Computed values

Ni9S8 (C222) by DFT (r2SCAN) -> Drude plasma energy ħΩ_p 1.35 eV, Fermi velocity v$_{F}$ (rms) 1.27 ×10⁵ m/s, ρλ 37.8 ×10⁻¹⁶ Ω m², minimum plasma energy ħω_p 1.19 eV, largest principal plasma frequency 1.47 eV, ρλ along the most favorable axis 35.0 ×10⁻¹⁶ Ω m²